Within HSE06, ordered WSe1.5Te0.5 [#156] (biaxially strained by +1.5% in the (0001) plane) is found to have a calculated bandgap of 1.0 eV.

Within r²SCAN, Cd3 Mg2 S1 Se4 [#160] is found to have a lowest q = 0 optical phonon frequency ν_opt (minus sign if imaginary) of 27.07 cm-1.

Within PET-OMat-S (machine-learned potential), Al1 B2 P2 Sb1 [#156] is found to have a Voigt–Reuss–Hill shear modulus of 66.80 GPa, a modulus of elasticity (Hill average) of 163.9 GPa, an elastic stiffness constant C11 of 182.8 GPa, an elastic stiffness constant C12 of 49.19 GPa, an elastic stiffness constant C13 of 50.13 GPa and an elastic stiffness constant C33 of 241.6 GPa.

antiperovskite Sr3SnO [#221] was studied in BEEF-vdW, where its mean atomic volume equals 28 A^3/atom.

F6 Li1 Ru1 [#149] (biaxially strained by -1.2% in the (0001) plane) was studied in SevenNet-l3i5+D3(BJ) (machine-learned potential), where its lowest q = 0 optical phonon frequency ν_opt (minus sign if imaginary) equals 113.7 cm-1.

Cd3 Hg2 Se1 Te4 [#160] (biaxially strained by -1.6% in the (10-10) plane) was studied in HSE06, where its calculated bandgap equals 0.6 eV.

CSi3 [P-6m2] was studied in PET-MAD-S 1.6 (machine-learned potential) (remark: without LO-TO splitting), where its highest phonon wavenumber at q = 0 (without LO–TO splitting) equals 817 cm-1.

Within PBEsol, Mo1 Pd3 [#166] (sheared by +2.25% between the [1-100] and [11-20] axes) is found to have a DOS within ~0.2 eV of EF of 0.997 states/eV per atom, an average Fermi velocity of 4.017 10⁵ m/s, a strain energy of 1.310 meV atom⁻¹ and a shear stress of 1.096 GPa.

Al2 Au2 S3 Se1 [#1] was studied in HSE06, where its E_form equals -0.7 eV atom⁻¹.

Within LDA, ordered In0.5Al0.5P [#115] (biaxially strained by +1.5% in the (100) plane) is found to have a strain energy of 4.859 meV atom⁻¹ and a mean in-plane normal stress in the tension-positive convention of 2.298 GPa.

Ca3Mg2Cu2As4 [P-3m1] was studied in PBEsol, where its lowest q = 0 optical phonon frequency ν_opt (minus sign if imaginary) equals 62.26 cm-1, its lattice thermal conductivity at 300 K, averaged over x, y and z equals 3.921 W/m·K, its κ_lat ⊥ c at 300 K equals 4.686 W/m·K, its c-axis lattice thermal conductivity at 300 K equals 2.392 W/m·K and its isotropic average of the lattice thermal conductivity tensor at 300 K in the absence of isotopic disorder equals 3.957 W/m·K.

Al4 As3 N1 [#38] (biaxially strained by +3% in the (010) plane) was studied in r²SCAN, where its mean atomic volume equals 20 A^3/atom.